Calculated properties

compound; symmetry; functional; mean Bader basin volume (C) [Å³]; mean Bader basin volume (H) [Å³]; mean Bader basin volume (O) [Å³]; mean Bader basin volume (N) [Å³]; mean Bader basin volume (S) [Å³]
triclinic C₂₉H₂₉NO₈S₂; P1; r²SCAN+rVV10; 10.0; 6.5; 17.6; 10.6; 5.6